Calculations on NaMnO2 (I41/amd) with r²SCAN yield a heat of formation of -2.0 eV atom⁻¹.

With r²SCAN, we obtain for tetragonal Tl₃Fe₄F₁₃ (No. 139) a heat of formation of -2.3 eV atom⁻¹.

Calculations on monoclinic Li₆Ni₅Al₈O₂₀ (No. 8) with r2SCAN+U yield a heat of formation of -2.6 eV atom⁻¹.

With r²SCAN, we obtain for cubic MnRhPtZn (No. 216) a heat of formation of -0.6 eV atom⁻¹.

With r²SCAN, we obtain for monoclinic CaSi₂CN₂ (No. 9) a heat of formation of -0.8 eV atom⁻¹.

Calculations on orthorhombic FeTeSe (No. 31) with r²SCAN yield a heat of formation of -0.2 eV atom⁻¹.

Calculations on triclinic CrReF₆ (No. 2) with r2SCAN+U yield a heat of formation of -2.5 eV atom⁻¹.

With r²SCAN, we obtain for tetragonal LiVF₃ (No. 98) a heat of formation of -2.9 eV atom⁻¹.

Calculations on orthorhombic CuVO₃ (No. 63) with r²SCAN yield a heat of formation of -1.8 eV atom⁻¹.

Calculations on Rb2TlLuF6 (P21/c) with HSE yield a heat of formation of -3.2 eV atom⁻¹.

With r²SCAN, we obtain for rhombohedral Si₃B₄O₁₂ (No. 146) a heat of formation of -2.7 eV atom⁻¹.

Calculations on GdPtGe (Pnma) with r²SCAN yield a heat of formation of -1.2 eV atom⁻¹.